Computed values

| compound | case | theory | remark | infrared intensity (per cell, field normal to the surface) [km/mol] |
|---|---|---|---|---|
| amorphous SiO₂ with 4.1 OH/nm² | band of the symmetric C-H stretch of CH3 bonded to O (one mode per cell) at the reacting site after the step O-H* + SiMe3(OMe) → O-SiMe2(OMe)* + CH4, in-plane cell area of 1.5 nm² | r²SCAN+rVV10 | not checked against measurements; one small patch, and a learned potential made the glass; the product may have lower forms | 0.5 |